We ran r2SCAN+U+rVV10 on TlFe2AuI8 (space group C2/m) and found that its ⟨V_Bader⟩(Tl) is 34.8 Å³, its ⟨V_Bader⟩(Fe) is 14.6 Å³, its ⟨V_Bader⟩(Au) is 23.8 Å³ and its ⟨V_Bader⟩(I) is 47.1 Å³.

When LaRhPtGe2 (space group P4/nmm) is calculated with r2SCAN, the ⟨V_Bader⟩(La) is 20.8 Å³, the ⟨V_Bader⟩(Rh) is 19.6 Å³, the ⟨V_Bader⟩(Pt) is 23.2 Å³ and the ⟨V_Bader⟩(Ge) is 15.7 Å³.

When LaHfNi2 (space group P4/mmm) is calculated with r2SCAN, the ⟨V_Bader⟩(La) is 22.4 Å³, the ⟨V_Bader⟩(Hf) is 14.1 Å³ and the ⟨V_Bader⟩(Ni) is 19.0 Å³.

When Ba4Pd2Bi5 (space group P2/m) is calculated with r2SCAN+rVV10, the ⟨V_Bader⟩(Ba) is 29.3 Å³, the ⟨V_Bader⟩(Pd) is 28.9 Å³ and the ⟨V_Bader⟩(Bi) is 40.8 Å³.